First-principles data

1. Co2 Mg1 Si1 (space group P4/mmm): r2SCAN heat of formation -0.21 eV atom⁻¹
2. Fe5 O12 Ti3 (space group P1): r2SCAN+U heat of formation -2.35 eV atom⁻¹
3. ZrNbGe (space group P4/nmm): r2SCAN heat of formation -0.77 eV atom⁻¹
4. YCoNi (space group P-6m2): r2SCAN heat of formation -0.14 eV atom⁻¹